compound  symmetry  case  theory  remark  zero phonon line (electron capture at charge +1) [eV]  relaxation energy (electron capture at charge +1) [eV]  mean phonon energy (electron capture at charge +1) [meV]  lower bound on the Huang Rhys factor (electron capture at charge +1)  classical barrier to nonradiative capture (electron capture at charge +1) [eV]  emission peak if radiative (electron capture at charge +1) [eV]
V2O3(SeO3)2  P2_1/c  S at the O position (S_O), atomic position 4e: 0.06, 0.54, 0.84  r2SCAN+rVV10 with HSE06 band edges  further charges may be stable  2.07  0.74  54  13.7  0.60  1.33